Simulation summary

With PBEsol on r2SCAN geometries, we obtain for substitutional Co on the C site in NbC (No. 225) (remark: not checked against measurements; the ideal crystal is unstable in this method) a heat of solution of cobalt (references: bulk Co, diamond-phase carbon) of 2.41 eV.
Calculations on an extra Nb atom in amorphous Ta2N (relaxed from the largest voids, mean over sites) with RPBE on r2SCAN geometries (remark: not checked against measurements; a learned potential made the glass; the glass settled further at some sites) yield an E_sol (ref. bulk Nb) of -0.16 eV.
Calculations on the V_Ti–P complex in TiAl (No. 123) (P with 7 Ti and 5 Al neighbors, one Al leaving its site to form the antisite Al_Ti, incl. vacancy formation, μ_P from P2(g), μ_Ti from pure Ti) with r²SCAN (remark: not checked against measurements; run without spin, though r2SCAN would give the crystal moments) yield a solution energy E_sol excluding zero-point energy of -1.32 eV and a ZPE-corrected solution energy of -1.31 eV.
Calculations on one excess Au atom in hydrogenated a-Si with 10% H (defect charge -1, E_F at mid-gap, mean over cells (lowest-energy site in each)) with r2SCAN+rVV10 on r2SCAN geometries (remark: not checked against measurements; a learned potential made the glass) yield an E_sol (ref. bulk Au) of -0.51 eV and an incorporation energy relative to an isolated Au atom of -4.33 eV.
With DD-PBE0 on r2SCAN geometries, we obtain for an extra antimony atom in CH₂-bridged organosilicate glass (SiCOH) with a CH₂ bridge fraction of 0.25 (defect charge -1, E_F at mid-gap, mean over cells (lowest-energy site in each)) (remark: not checked against measurements; the glass is a bond-switching model) an incorporation energy relative to an isolated Sb atom of 1.55 eV.
With rev-vdW-DF2 on r2SCAN+rVV10 geometries, we obtain for one H2O molecule in hydrogenated amorphous silicon (a-Si:H) containing 10% hydrogen (H₁₂Si₁₀₈ supercell) (lowest-energy interstitial site of one cell, centre 2.54 Å from the nearest pristine host atom, shortest nonbonded contact H···H 1.83 Å) (remark: not checked against measurements; a learned potential made the glass; for the intact gas, which may also react with the glass) a ΔE_sol (free gas → dissolved state, negative if exothermic) of -0.59 eV.
Calculations on Ir interstitial in a-WSi₂ (initially placed in the largest voids and relaxed, averaged over sites) with PBEsol on r2SCAN geometries (remark: not checked against measurements; a learned potential made the glass) yield an E_sol (ref. bulk Ir) of -1.43 eV.
Calculations on substitutional Co on the C site in Mo₂C (No. 60) (rich conditions defined by equilibrium with the elemental solids or by vacancy formation energies falling to zero, other intermetallic or compound phases disregarded) with r²SCAN (remark: not checked against measurements) yield a heat of solution of bulk cobalt at the Mo-rich limit of 3.54 eV and a heat of solution of bulk cobalt at the C-rich limit of 4.05 eV.
Calculations on F trapped at a vacancy of N in ZrN (Fm-3m) (F next to 6 Zr, including the vacancy's formation, F taken from F2 gas, removed N referred to the pure element) with RPBE on rescaled r2SCAN geometries (remark: not checked against measurements) yield a solution energy E_sol excluding zero-point energy of 0.05 eV and a solution energy including r2SCAN zero-point energy of 0.07 eV.
Calculations on a Ni interstitial defect in HfN (No. 225) with r²SCAN (remark: not checked against measurements; it pushes an atom of N off its site) yield a dissolution energy of Ni, referenced to bulk Ni of 6.08 eV.
With PBEsol on r2SCAN geometries, we obtain for substitutional Mo on the Ta site in Ta₂C (No. 164) (rich conditions defined by equilibrium with the elemental solids or by vacancy formation energies falling to zero, other intermetallic or compound phases disregarded) (remark: not checked against measurements) a heat of solution of bulk molybdenum at the Ta-rich limit of 0.74 eV and a heat of solution of bulk molybdenum at the C-rich limit of -0.26 eV.
With RPBE on r2SCAN geometries, we obtain for Ti interstitial in a-WN (initially placed in the largest voids and relaxed, averaged over sites) (remark: not checked against measurements; a learned potential made the glass) an E_sol (ref. bulk Ti) of -1.93 eV.
With PBE0-D3(BJ) on r2SCAN+rVV10 geometries, we obtain for one CH4 molecule in organosilicate glass (SiCOH) with two methyl groups to three Si (modelled as Si27C18O45H54) (at one cell's lowest site, centred 2.68 Å from the nearest atom of the undisturbed glass, closest contact H to H 2.36 Å) (remark: not checked against measurements; the glass is a bond-switching model) a ΔE_sol (free gas → dissolved state, negative if exothermic) of -0.25 eV.
With HSE06 on r2SCAN geometries, we obtain for an extra Cu atom in amorphous SiO2 (charge 0, mean over cells' lowest sites) (remark: not checked against measurements; a learned potential made the glass) an incorporation energy relative to an isolated Cu atom of 0.22 eV.
With r2SCAN+rVV10 on r2SCAN geometries, we obtain for strontium interstitial in methylated silica glass (SiCOH) with two methyls per three silicon atoms (for q = 0, averaged over cells with only the lowest-energy site of each counted) (remark: not checked against measurements; the glass is a bond-switching model) an E_sol (ref. bulk Sr) of -0.26 eV and an incorporation energy relative to an isolated Sr atom of -2.23 eV.
Calculations on one N2 molecule in amorphous SiOC (9 at.% C, no H, modeled as Si₄₂C₁₀O₆₄) (at the minimum-energy site of one simulation cell, centre 3.45 Å from the closest atom of the guest-free glass, closest contact N···O = 3.27 Å) with r2SCAN on r2SCAN+rVV10 geometries (remark: not checked against measurements; the glass is a bond-switching model; for the intact gas, which may also react with the glass) yield a ΔE_sol (free gas → dissolved state, negative if exothermic) of -0.09 eV.
Calculations on an extra Cu atom in amorphous SiOₓ with x = 1.75 (charge +2, Fermi level at mid-gap, mean over cells' lowest sites) with DD-PBE0 on r2SCAN geometries (remark: not checked against measurements; the glass is a bond-switching model; charge or spin leaves the guest in some cells) yield an incorporation energy relative to an isolated Cu atom of 2.57 eV.
With optB86b-vdW on r2SCAN geometries, we obtain for substitutional Co on the N site in WN (No. 221) (remark: not checked against measurements) a Co impurity formation energy, referenced to bulk Co and N₂ of 3.00 eV.
Calculations on Ir interstitial in a-Ir₄₅Ta₅₅ (initially placed in the largest voids and relaxed, averaged over sites) with r²SCAN (remark: not checked against measurements; a learned potential made the glass) yield an E_sol (ref. bulk Ir) of -0.58 eV and an E_sol(TS) of the lowest-barrier hop, ref. bulk Ir of 1.05 eV.
With r2SCAN+rVV10 on r2SCAN geometries, we obtain for an extra Mo atom in amorphous AlN (charge 0, mean over cells' lowest sites) (remark: not checked against measurements; a learned potential made the glass) an E_sol (ref. bulk Mo) of 3.41 eV and an incorporation energy relative to an isolated Mo atom of -2.58 eV.
With r²SCAN, we obtain for a H interstitial defect in Os (No. 194) (H absorbed from H₂ gas into its preferred site, coordinated to 6 Os) a solution energy E_sol excluding zero-point energy of 0.93 eV and a ZPE-corrected solution energy of 0.96 eV.
With rev-vdW-DF2 on r2SCAN+rVV10 geometries, we obtain for one Kr atom in non-crystalline Si₂N₂O (at the minimum-energy site of one simulation cell, centre 2.63 Å from the closest atom of the guest-free glass, closest contact Kr···O = 2.82 Å) (remark: not checked against measurements; a learned potential made the glass) a ΔE_sol (free gas → dissolved state, negative if exothermic) of 0.46 eV.
Calculations on the V_Ti–O complex in TiSi (No. 62) (O coordination: 1 Si + 2 Ti, vacancy E_f included, O ref.: H₂O with H₂ evolved, Ti ref.: pure element) with r2SCAN+rVV10 on rescaled r2SCAN geometries (remark: not checked against measurements) yield a solution energy E_sol excluding zero-point energy of 3.56 eV and a solution energy including r2SCAN zero-point energy of 3.33 eV.
Calculations on Zn on Ti's site in Ti5Si3 (P63/mcm) (the lowest of the inequivalent sites) with PBEsol on r2SCAN geometries (remark: not checked against measurements) yield a solution energy of Zn relative to bulk Zn and bulk Ti of 1.76 eV.